Computed values

With DFT-HSE06, we obtain for magnesium platinum chloride (MgPtCl6) (C2/m) a calculated E_gap of 2.49 eV. With DFT-HSE06, we obtain for GaNb3(PO4)6 (R3) a calculated E_gap of 4.59 eV.